| crystal | symmetry | method | result |
|---|---|---|---|
| SrCa2ScSe4 | P2/m | r2SCAN+rVV10 | unscreened plasma energy of free electrons 2.84 eV; least unscreened plasma energy over polarisations 2.64 eV; lowest plasmon 1.24 eV; width of clear window above plasmon 2.00 eV; sunlight absorbed by an opaque piece 76 %; daylight through a 10 nm film 91 % |
| CrIr4 | I4/m, no. 87 | r2SCAN | elastic constant (C16) -43.4 GPa |
| Y2Ni2GaAl | Pm, no. 6 | r2SCAN | mean Bader basin volume (Y) 15.3 Å³; mean Bader basin volume (Ni) 21.3 Å³; mean Bader basin volume (Ga) 19.7 Å³; mean Bader basin volume (Al) 14.2 Å³ |
| Rh2Zn | C2/m, no. 12 | r2SCAN | electrons per atom (filled shells, Rh 4d) 8.4; band centre from the Fermi level (filled shells, Rh 4d) -2.72 eV; electrons per atom (filled shells, Zn 3d) 10; band centre from the Fermi level (filled shells, Zn 3d) -7.16 eV |
| TaW2 | Cmcm, no. 63 | r2SCAN | interband ε2 (3 eV) 19; interband ε2 (5 eV) 18 |
| Ca2Tl2N | P-3m1, no. 164 | r2SCAN | permittivity at 633 nm (ε1) 2.2; permittivity at 633 nm (ε2) 11 |
| ScTe | Fm-3m, no. 225 | r2SCAN+rVV10 | nearest neighbours (Sc–Te) 2.93 Å |
| Sr2CaMg5 | I4/mmm, no. 139 | r2SCAN | states at the Fermi level 0.78 per eV per atom |
| Cs3(O2)2 | Fdd2, no. 43 | r2SCAN+rVV10 | magnetisation 0.071 T |
| Tl3TmSc2Se6 | C2/m, no. 12 | r2SCAN+rVV10 | hole mass (normal to the ab plane) 0.14 m_e; hole mass (along a) 0.50 m_e; hole mass (along b) 0.51 m_e |
| Rb3K3CoF8 | R-3m, no. 166 | r2SCAN+U | energy above hull 42 meV/atom; density 3.18 g/cm³ |
| Tl2S3 | Cmc21, no. 36 | r2SCAN+rVV10 | mean Bader basin volume (Tl) 29.6 Å³; mean Bader basin volume (S) 23.6 Å³ |
| MoMnIrSi | F-43m, no. 216 | r2SCAN | wavelength (dip in reflectance) 420 nm; reflectance (dip in reflectance) 50 % |
| Mn2CoRu | P4/mmm | r2SCAN | unscreened plasma energy of free electrons 4.34 eV; least unscreened plasma energy over polarisations 3.85 eV; lowest plasmon 9.70 eV; sunlight absorbed by an opaque piece 39 %; daylight through a 10 nm film 18 %; width of hyperbolic range 0.00 eV |
| La3Mg2Sn | Cmmm, no. 65 | r2SCAN | elastic constant (C44) 35.2 GPa; elastic constant (C55) 34.4 GPa; elastic constant (C66) 10.2 GPa |
| AsSe2 | C2, no. 5 | r2SCAN+rVV10 | bulk over shear modulus 2.03; longitudinal sound speed 2.56 km/s; transverse sound speed 1.39 km/s; mean sound speed 1.56 km/s; Debye temperature 155 K; minimum lattice thermal conductivity 0.33 W/(m K) |
| Ba4MgAu3 | Pmm2, no. 25 | r2SCAN | interband ε2 (3 eV) 4.0; interband ε2 (5 eV) 4.8 |
| Ba4VN4 | P-1 | r2SCAN | mean Bader basin volume (Ba) 30.5 Å³; mean Bader basin volume (V) 8.1 Å³; mean Bader basin volume (N) 18.8 Å³ |
| K2Ag2SrCl6 | C2/m, no. 12 | r2SCAN+rVV10 | nearest neighbours (Ag–Cl) 2.44 Å; nearest neighbours (Sr–Cl) 2.86 Å; nearest neighbours (K–Cl) 3.07 Å |
| SrMgPaN3 | P21/m, no. 11 | r2SCAN | distance to the next valence band 0.00 eV |
| Ba2Sr3GaAl5 | P-6m2, no. 187 | r2SCAN | magnetisation 0.008 T; spin polarisation at Fermi level -16 % |
| SrPdGeSi2 | I4mm, no. 107 | r2SCAN | reflectance (450 nm) 51 %; reflectance (550 nm) 47 %; reflectance (633 nm) 46 %; reflectance (650 nm) 47 % |
| K4Pa3UN8 | R-3m, no. 166 | r2SCAN shifted to the HSE06 gap | refractive index at 589 nm (across c) 2.45; refractive index at 589 nm (along c) 2.08 |
| A15 Ta3Sb | - | r2SCAN | elastic constant (C11) 386 GPa; elastic constant (C12) 106 GPa; elastic constant (C44) 68.7 GPa |